- 4H-SiC, Fe dopant on a Si site, 4H polytype, charge -2, spin 2, on the hexagonal site of Si, about Cs symmetry, nucleus: C with 3 Si at 1.82 Å and 1 Fe at 2.04 Å, 2.04 Å from the atom with the most spin, mean of 2 alike: PBEsol on HSE06 geometries (remark: sensitive to the k-mesh) isotropic HFCC for ¹³C -2.16 MHz, anisotropic ¹³C HFC A_aniso (A∥ = A_iso + 2A_aniso) 2.11 MHz, net spin within the atom's Voronoi cell 0.097 electrons
- diamond (C), substitutional Mg, charge 0, spin 1, about C3v symmetry, nucleus: C with 3 C at 1.49 Å and 1 Mg at 1.83 Å, 3.02 Å from the atom with the most spin: r2SCAN on HSE06 geometries (remark: in a test radical the isotropic part was over 25% off the all-electron value) isotropic HFCC for ¹³C -2.89 MHz, anisotropic ¹³C HFC A_aniso (A∥ = A_iso + 2A_aniso) 0.02 MHz